DFT results

Ba4SiTeI2 (space group No. 10) / r2SCAN+rVV10 / solar absorptance αs (opaque) 78 % / visible light transmittance of a 10 nm film 67 % / energy width ΔE of the hyperbolic window 0.00 eV / average interband contribution to Im(ε) in the 800–2500 nm range 3.8
PtCuLa2O6 (space group No. 11) / r2SCAN shifted to the HSE06 gap / calculated onset–gap separation (E_onset − E_gap) 0.17 eV / direct absorption edge (α = 10 μm⁻¹) 2.62 eV / absorption coefficient at 589 nm from direct transitions 0.00 per μm / ideal solar cell efficiency for a 0.5 μm thick absorber with direct absorption only 13.5 %
ZnRhSc (space group No. 189) / DFT-r2SCAN / ε2^inter(3 eV) 17 / ε2^inter(5 eV) 10
Cs2NaCrH6 (space group P-3m1) / DFT-r2SCAN / principal component of the electric field gradient at the hydrogen site 0.56 ×10²¹ V/m² / EFG asymmetry parameter η at the H site 0.23 / abs(CQ) for H 0.039 MHz / highest nuclear quadrupole resonance frequency of hydrogen 0.031 MHz